r2SCAN+rVV10 run on ZnNa2K2As2 [R-3m] finished: EFG tensor eigenvalue Vzz for K = 0.52 ×10²¹ V/m², η of the EFG at K = 0.00, abs(CQ) for K = 0.752 MHz, highest zero-field quadrupole resonance frequency of the K nuclei = 0.376 MHz, EFG tensor eigenvalue Vzz for Na = 1.46 ×10²¹ V/m², η of the EFG at Na = 0.00
DFT-r2SCAN run on FeCaB4 [Cmmm] finished: density of electronic states at εF = 0.040 per eV per atom
DFT-r2SCAN run on Fe2SrAsP [I4mm] finished: plasma energy ħω_p = 1.22 eV, Fermi velocity vF (rms) = 3.34 ×10⁵ m/s, resistivity–mean free path product (ρλ) = 115 ×10⁻¹⁶ Ω m², lowest Drude plasma frequency = 1.18 eV, max. plasma freq. = 1.29 eV, resistivity × MFP along the best axis = 114 ×10⁻¹⁶ Ω m²
DFT-r2SCAN run on Ga4AgMg [F-43m] finished: partial DOS of Ag 4d states at EF per eV and Ag atom = 0.060, partial DOS of Ga 4s states at EF per eV and Ga atom = 0.12, partial DOS of Ga 4p states at EF per eV and Ga atom = 0.28